| compound | system | functional | remark | initial-state In 1s binding-energy shift (relative to its element's mean in the defect-free film) [eV] | initial-state In 1s binding-energy shift (relative to the same atom without the defect) [eV] |
|---|---|---|---|---|---|
| low-density a-InGaZnO4 model with ρ = 5.24 g·cm⁻³ | In atom (with a share of the trapped electrons; neighbours O at 2.07, 2.22 and 2.26 Å; nearest metal In at 2.81 Å; 4.02 Å from the defect) at an O vacancy holding one H (charge -1; as H on metal; the missing O was bonded to 2 Ga and 1 Zn; nearest metals Ga at 1.8 Å, Zn at 2.0 Å, Ga at 2.8 Å, Zn at 3.1 Å and Zn at 3.6 Å) | r2SCAN | not checked against measurements; a learned potential made the glass; it may ionize in a larger cell; metals trap two of the electrons, and in HSE06 such forms are almost never as stable as charge +1; without the cell's charged background, about 0.2 eV higher per unit of positive charge; with the core hole its sign may differ | 0.14 | -0.21 |